* orthorhombic Nb3V3C4 in Amm2: PET-MAD-S 1.6 (machine-learned potential) Hill-averaged shear modulus G_H 85.43 GPa, Hill-averaged Young's modulus 232.4 GPa, highest zone-center phonon frequency of the computed cell 627.9 cm^-1, mixing enthalpy with respect to P4/mbm Nb3C2 and P4/mbm V3C2 118.5 meV/atom, ν_H 0.360, longitudinal sound velocity v_l (polycrystalline) 7.290 km s⁻¹